DFT-r2SCAN run on MnInGaO4 [R3m] (remark: not the ground state; doubtful: it includes the strain energy of another functional's geometry) finished: ΔH_f = -1.9 eV per atom
DFT-r2SCAN run on Ru2PtNiSi4 [Pm] (remark: doubtful: it includes the strain energy of another functional's geometry) finished: ΔH_f = -0.6 eV per atom
DFT-PBE run on PbTiSe3 [Amm2] finished: ΔH_f = -0.7 eV per atom
TPSS run on ScGa3B3 [R3m] (remark: doubtful: it includes the strain energy of another functional's geometry) finished: ΔH_f = 0.3 eV per atom